{"formula": "hexagonal LiO", "sg": "P63/mmc, no. 194", "case": "+1.6% biaxial strain in the (10-10) plane", "xc": "DFT-r2SCAN", "unit cell dimension c [Å]": 7.702, "volumetric mass density [g cm⁻³]": 2.349, "mean nearest-neighbor separation [Å]": 1.786, "shortest Li–X distance (X in the first shell) [Å]": 1.950, "maximum distance from Li to its first-shell neighbors [Å]": 2.153, "ε_⊥ (normal to the (10-10) plane) [%]": -0.699, "experiment": "unstrained LiO (P63/mmc): density = 2.31 g/cm³; unstrained LiO (hexagonal, P63/mmc): c = 7.71 Å"}